Computed values

r2SCAN gives the recoil ejection of SiF from the surface of Si(100)(2×1) with H–Si–Si–H dimers after replacement of H by F to a coverage of 0.8 × 10¹⁴ atoms/cm² (1.18 nm² cell, 0 K, initial velocity along the outward normal given to the whole SiF unit, which is anchored by 3 Si-Si bonds and whose Si sits 1.51 Å below the top atom) (remark: Bader's method divides the host's own bonds unreliably) a QTAIM charge of the kicked Si atom prior to the kick of 0.77 e and a mean partial charge from Bader analysis on the silicon attached to it before momentum transfer of 0.19 e.